Computed values

Calculations on gaseous LuMe2 (name: dimethyllutetium) with ωB97M-V//ωB97X-D3(BJ) yield a weight of Lu-centered 6s orbitals in the vertical-ionization hole orbital of 58 %, a weight of Lu-centered 5d orbitals in the vertical-ionization hole orbital of 15 %, a weight of C-centered 2p orbitals in the vertical-ionization hole orbital of 6 %, an ionized-orbital character not attributable to occupied free-atom shells (vertical ionization) of 17 % and a root-mean-square radius of the orbital emptied on vertical ionisation of 2.0 Å.